DFT results

Calculations on Nb2RuSr2KO9 (P2/m) (double counting: following, bands: pbesol, kelvin: 600) with PBEsol+DMFT at 600 K, paramagnetic (remark: with its metals' d counts shifted unequally) yield a m*/m_band (DMFT) of 1.75 and a Sommerfeld coefficient γ per formula unit from DMFT of 12.4 mJ/(mol K²). Calculations on Ti5ZnN6 (C2/m) with PBEsol+DMFT at 600 K, paramagnetic yield a m*/m_band (DMFT) of 1.20, a Sommerfeld coefficient γ per formula unit from DMFT of 12.8 mJ/(mol K²), a max. local √⟨m_z²⟩ (DMFT) of 1.41 μB, a largest dynamically screened local magnetic moment along a single axis in the paramagnetic phase (DMFT) of 0.10 μB and a band gap of the paramagnetic state from DMFT of 0.0 eV. With r2SCAN+DMFT at 600 K, paramagnetic, we obtain for Nb5Ba5O14 (P2/m) a m*/m_band (DMFT) of 1.26, a Sommerfeld coefficient γ per formula unit from DMFT of 24.7 mJ/(mol K²), a max. local √⟨m_z²⟩ (DMFT) of 1.58 μB, a largest dynamically screened local magnetic moment along a single axis in the paramagnetic phase (DMFT) of 0.26 μB and a band gap of the paramagnetic state from DMFT of 0.0 eV. Calculations on Rh3V2O10 (P-421m) (double counting: following, bands: pbesol, kelvin: 600) with PBEsol+DMFT at 600 K, paramagnetic (remark: with its metals' d counts shifted unequally) yield a m*/m_band (DMFT) of 1.38 and a Sommerfeld coefficient γ per formula unit from DMFT of 19.0 mJ/(mol K²). With PBEsol+DMFT at 600 K with a fixed double counting, paramagnetic, we obtain for Ni3Co3C (P-3m1) (double counting: fixed, bands: pbesol, kelvin: 600) a m*/m_band (DMFT) of 2.07, a Sommerfeld coefficient γ per formula unit from DMFT of 83.3 mJ/(mol K²), a largest dynamically screened local magnetic moment along a single axis in the paramagnetic phase (DMFT) of 0.88 μB and a max. local √⟨m_z²⟩ (DMFT) of 1.64 μB. Calculations on Ta17CrN9 (Cm) with PBEsol+DMFT at 600 K, paramagnetic yield a m*/m_band (DMFT) of 1.54, a Sommerfeld coefficient γ per formula unit from DMFT of 45.0 mJ/(mol K²), an instantaneous on-site magnetic moment m_inst (DMFT) of 2.68 μB and a local magnetic moment at long times in dynamical mean-field theory of 1.82 μB. With PBEsol+DMFT at 600 K, paramagnetic, we obtain for Ga4CrV7N4 (Pm) a m*/m_band (DMFT) of 1.91, a Sommerfeld coefficient γ per formula unit from DMFT of 71.9 mJ/(mol K²), an instantaneous on-site magnetic moment m_inst (DMFT) of 2.66 μB, a local magnetic moment at long times in dynamical mean-field theory of 1.89 μB and a band gap of the paramagnetic state from DMFT of 0.0 eV. Calculations on HfTiMnNiSi2 (P21/m) (double counting: fixed, bands: pbesol, kelvin: 600) with PBEsol+DMFT at 600 K with a fixed double counting, paramagnetic yield a m*/m_band (DMFT) of 2.29, a Sommerfeld coefficient γ per formula unit from DMFT of 31.4 mJ/(mol K²), a largest dynamically screened local magnetic moment along a single axis in the paramagnetic phase (DMFT) of 1.47 μB and a max. local √⟨m_z²⟩ (DMFT) of 2.40 μB.